First-principles data

formula, symmetry, system, functional, result
PdTeSe, C2/m, "(001) surface, 17.3 Å film", LDA, average DOS within approximately ±0.2 eV of the Fermi level 0.359 states/eV per atom
Ti₃InN₄, Pm3̄m, "point defect O_N (next to 6 Ti), 1 in 16", GGA-PBEsol, lattice parameter a 4.343 Å; average distance from the dopant site to its 6 nearest neighbors 2.338 Å; ΔV/V (per-atom volumes) 0.712 %
ordered Na₀.₅Li₀.₅AgIn₂S₄, C2, -, GGA-PBE, calculated band gap 1.2 eV
ordered ZnS₀.₆Se₀.₄(112̄0) surface, R3m, 5.8 Å film, GGA-PBEsol, IP 6.0 eV